Formula & Symmetry & System & Method & Nearest-neighbour Se–O distance, charge state +4 [Å] & Se dopant offset from the lattice site at q = +4 [Å] & Nearest-neighbour Se–O distance, charge state +2 [Å] & Se dopant offset from the lattice site at q = +2 [Å] & Nearest-neighbour Se–Ti distance, charge state 0 [Å] & Se dopant offset from the lattice site at q = 0 [Å] \\
\hline
cubic SrTiO3 & Pm-3m & Se on O's site & HSE & 1.79 & 1.10 & 1.84 & 0.13 & 2.32 & 0.26 \\